rhombohedral GeIn3Te4 (space group No. 166) by DFT-r2SCAN => resistivity at 300 K 85.7 μΩ cm